DFT results

PBEsol predicts that FeIr (space group R-3m, no. 166) ((0001)-plane biaxial strain: +3%) has a unit-cell edge length a of 2.731 Å, a lattice parameter c of 12.44 Å, a theoretical density of 15.39 g/cm³, an average nearest-neighbor distance of 2.604 Å, a d_min(Fe–first shell) of 2.604 Å and a d_max from Fe to its first coordination shell of 2.731 Å.
r2SCAN gives Fe3Co2Cu7 (space group P-4m2, no. 115) (under an applied pressure of 16 GPa) a calculated E_gap of 0.00 eV.
PET-OMAD-S (machine-learned potential) predicts that TiMoN2 (space group R-3m) has an atomic volume of 9.6 Å^3/atom.
MACE-MPA-0 (machine-learned potential) predicts that L12 Pt3Zn (space group Pm-3m, no. 221) (+3% strain along [001], no Poisson relaxation) has a ΔE vs. the undeformed cell of 10.08 meV atom⁻¹ and a σ_uniaxial (tensile > 0) of 6.883 GPa.
HSE06@PBE gives a sheet of InGaSe2 (remark: doubtful) an EA of 4.21 eV.
PBEsol gives MgAg (space group Pm-3m) (on the lattice of YAg) (remark: doubtful) an isotropic aggregate V_S of 1.582 km/s.
PBEsol predicts that ordered W0.5Mo0.5N (space group R3, no. 146) has a unit-cell edge length a of 4.899 Å, a lattice parameter c of 17.07 Å, a theoretical density of 12.97 g/cm³, an average nearest-neighbor distance of 2.159 Å, a d_min(W–first shell) of 2.152 Å and a d_max from W to its first coordination shell of 2.164 Å.
AM05 gives LaYAl2O6 (space group P-3m1, no. 164) a calculated E_gap of 3.38 eV.
PBEsol predicts that Fe2CoPd (space group Cmmm) (+2% biaxial strain in the (010) plane) has a net spin moment of 1.88 μB per atom.
PET-MAD-S 1.6+D3(BJ) (machine-learned potential) predicts that ordered P2Se0.5S2.5 (space group Cm, no. 8) (under an applied pressure of 2 GPa) has a lowest q = 0 optical phonon frequency ν_opt (minus sign if imaginary) of 51.22 cm-1.
HSE06@PBE predicts that β-zinc metaphosphate has a calculated E_gap of 6.88 eV.
PET-MAD-S 1.6 (machine-learned potential) gives W2MoN3 (space group R3, no. 146) a G_VRH of 68.42 GPa, a polycrystalline Young's modulus (Hill) of 188.2 GPa, a C11 of 322.0 GPa, a C12 of 133.2 GPa, a C13 of 264.4 GPa and a C33 of 558.0 GPa.
PBEsol predicts that GaAlNAs (space group P3m1, no. 156) ((0001)-plane biaxial strain: +2%) has a lowest q = 0 optical phonon frequency ν_opt (minus sign if imaginary) of 82.60 cm-1.
PBE predicts that ordered Mg0.5Zn0.5O (space group R3m, no. 160) ((0001)-plane biaxial strain: -3%) has a lowest q = 0 optical phonon frequency ν_opt (minus sign if imaginary) of 107.4 cm-1, an average high-frequency dielectric constant of 3.766 and a direction-averaged n(0) of 1.941.
r2SCAN gives a sheet of MoReS4 an E_vac − E_F of 4.64 eV.
PBE0 gives GaInAsSb (space group P3m1) (remark: doubtful: the run may have ended in a false, metastable or unconverged electronic or spin state) a calculated lowest direct bandgap of 0.603 eV.
LDA gives GeBi2Ga2Se7 (space group P-3m1, no. 164) an average DOS within approximately ±0.4 eV of the Fermi level of 0.185 states/eV per atom.
r2SCAN predicts that TiNbSi4 (space group F222, no. 22) has an average DOS within approximately ±0.2 eV of the Fermi level of 0.240 states/eV per atom.
PBEsol gives antifluorite sodium monoxide an average electron effective mass of 0.31 m_0.
revPBE predicts that Sr2AgCrO4 (space group P4/mmm, no. 123) (remark: not the ground state) has an average DOS within approximately ±0.2 eV of the Fermi level of 0.239 states/eV per atom, a spin polarisation of the electronic states near the Fermi level of 77.03 % and a largest atomic spin magnetic moment of 2.817 Bohr magnetons.
r2SCAN predicts that ScGaBiAlO6 (space group R3, no. 146) has an atomic volume of 10.9 Å^3/atom.
PET-MAD-S 1.6 (machine-learned potential) gives Au3CuSn4 (space group P-3m1, no. 164) (ε_[1-100] = +2.4%, uniaxial) a ΔE vs. the undeformed cell of 1.852 meV atom⁻¹ and a σ_uniaxial (tensile > 0) of 1.140 GPa.
PBE0@PBE predicts that ordered SnS1.75Se0.25 (space group R3m, no. 160) (ε_[1-100] = +0.75%, uniaxial) has a calculated E_gap of 2.44 eV.
EAM (force field) predicts that MoCo2Al (space group P4/mmm) (remark: doubtful: it relaxed to a cell whose proportions differ from the given one's by over 8%) has a G_VRH of 37.34 GPa, a polycrystalline Young's modulus (Hill) of 100.5 GPa, a C11 of 148.1 GPa, a C12 of 93.32 GPa, a C13 of 101.2 GPa and a C33 of 107.7 GPa.
LDA predicts that LiTi3O4 (space group Cmmm, no. 65) (under an applied pressure of 20 GPa) has a calculated E_gap of 0.00 eV.
rigid-ion Morse (force field) predicts that Ba2SnTiO6 (space group P4mm, no. 99) (remark: doubtful) has an atomic volume of 13.4 Å^3/atom.
LDA gives Ag6GaSn (space group Pmm2, no. 25) ((001)-plane biaxial strain: +1.5%) an average DOS within approximately ±0.2 eV of the Fermi level of 0.274 states/eV per atom.
PET-OMAD-S (machine-learned potential) predicts that RbIn3Se2 (space group P6/mmm) (remark: without LO-TO splitting) has a highest phonon wavenumber at q = 0 (without LO–TO splitting) of 137 cm-1.
optB88-vdW gives WReS4 (space group P-6m2) (at 3 GPa) a net spin moment of 0.00 μB per atom.
PBE gives ordered Ge0.5Si2.5N4 (space group R-3m, no. 166) (under an applied pressure of 3 GPa) a change in cell volume of -1.044 %.
HSEsol gives AgCuCl2 (space group P3m1, no. 156) (under an applied pressure of 6 GPa) a calculated lowest direct bandgap of 1.954 eV.
rigid-ion Morse (force field) gives Mg2SnGeO6 (space group R3) a C44 of 84.34 GPa, an isotropic Poisson ratio (VRH) of 0.287, a polycrystalline longitudinal elastic wave velocity v_l of 7.402 km/s, an isotropic aggregate V_S of 4.044 km/s and a Debye temperature Θ_D from the average sound velocity of 612.5 K.